At the r²SCAN level, YPd2Ge2 [I4/mmm] shows a reflectance at 589 nm of 48.10 %, a refractive index at 589 nm of 1.858, an extinction coefficient at 589 nm of 2.480, a refractive index at 193 nm of 1.749 and an extinction coefficient at 193 nm of 1.865.

At the SG4 level, B19 TiPt [Pmma] (+4.5% uniaxial strain along [010], other dimensions held) shows a reflectance at 589 nm of 49.34 %, a refractive index at 589 nm of 3.454, an extinction coefficient at 589 nm of 2.727, a refractive index at 193 nm of 1.379 and an extinction coefficient at 193 nm of 2.427.